{"formula": "clean Si(001)-(2×1) with rebonded SB steps", "case": "reaction C2H4(g) → C2H4* (addition to dangling bonds; one C atom bonds to each site) at the two atoms of the upper terrace's last dimer (bare Si and bare Si), 4.73 nm² cell", "xc": "RPBE//r²SCAN+rVV10", "remark": "not checked against measurements; the steps were kept buckled, though a level form with spins is lower in some methods", "adsorption energy before reaction (negative if bound) [eV]": -0.13, "reaction energy (from the separated reactants to the product) [eV]": -1.64}